Task: estimate the vdW-DF-cx result for a neutral Pb vacancy (site 3 of 3) in Pb3ZrTi2O9 (P4mm) (30-atom cell, from the pure elements) (remark: doubtful: it includes the strain energy of another functional's geometry).
Answer: energy of formation 5.6 eV

Q: What does PET-OMat-S+D3(BJ) (machine-learned potential) give for neutral sulfur on the selenium site (site 1 of 3) in In$_3$GaSe$_3$S (No. 156) (32 atoms per supercell, pure elements as reference)?
A: The energy of formation is -0.3 eV.

Q: What does PET-OMat-S (machine-learned potential) give for a neutral germanium-site vacancy (site 1 of 2) in SnGeSiN$_4$ (No. 6) (28 atoms per supercell, pure elements as reference)?
A: The energy of formation is 8.5 eV.

Task: estimate the MACE-MPA-0 (machine-learned potential) result for a neutral oxygen-site vacancy (next to 2 Mg and 2 Zn) in MgZn$_3$O$_4$ (No. 25) (32 atoms per supercell, pure elements as reference).
Answer: energy of formation 5.3 eV